DFT results

| Formula | Symmetry | Case | Theory | Remark | Energy of formation [eV] |
|---|---|---|---|---|---|
| trigonal ordered PtS₀.₂₅Se₁.₇₅ | P3m1 | neutral interstitial lithium, 36-atom host supercell, chemical potentials taken from the elemental phases | rVV10 | - | -1.0 |
| Ge₆SnSe₈ | - | neutral germanium monovacancy in a sheet, 30-atom host supercell, chemical potentials taken from the elemental phases | PET-OMat-S+D3(BJ) (machine-learned potential) | - | 1.0 |
| tetragonal Co₉Se₈ | I4/mmm | neutral selenium monovacancy (5-fold site), Co-rich limit, 34-atom supercell | PET-OMat-S (machine-learned potential) | - | 3.2 |
| monoclinic InCd₂CuSe₄ | Cm | neutral cadmium antisite on the indium site, 32-atom host supercell, chemical potentials taken from the elemental phases | PBEsol | - | 0.3 |
| orthorhombic ordered CdS₀.₁₂₅Se₀.₂₅Te₀.₆₂₅ | Pmm2 | neutral selenium antisite on the tellurium site (site 1 of 3), 32-atom host supercell, chemical potentials taken from the elemental phases | r2SCAN | - | -0.4 |
| SrCuTiH6 | F-43m | neutral Cu vacancy, 36-atom cell, from the pure elements | LDA | doubtful: it includes the strain energy of another functional's geometry | 0.9 |
| triclinic MoVTa₄C₄ | P1̄ | neutral tantalum monovacancy (site 1 of 2), 30-atom host supercell, chemical potentials taken from the elemental phases | r²SCAN+SOC | doubtful: it includes the strain energy of another functional's geometry | 3.6 |
| orthorhombic AgPdPtMg | Pmmm | neutral palladium antisite on the magnesium site, 32-atom host supercell, chemical potentials taken from the elemental phases | r²SCAN+D3(BJ) | - | 1.9 |
| orthorhombic Zn₇Se₆Te | Imm2 | neutral selenium monovacancy (site 1 of 3), 28-atom host supercell, chemical potentials taken from the elemental phases | r2SCAN | doubtful: it includes the strain energy of another functional's geometry | 3.7 |
| W3Rh5 | Amm2 | neutral Rh-on-W antisite (site 3 of 3), 32-atom cell, Rh-rich | MACE-MPA-0 (machine-learned potential) | - | -0.3 |
| La2AgIn3 | P3m1 | neutral In-on-Ag antisite, 36-atom cell, from the pure elements | BEEF-vdW | doubtful: it includes the strain energy of another functional's geometry | 0.0 |
| tetragonal RuTaBa₂O₆ | P4/mmm | neutral oxygen monovacancy (next to 1 Ru and 1 Ta), 30-atom host supercell, chemical potentials taken from the elemental phases | r2SCAN | - | 5.0 |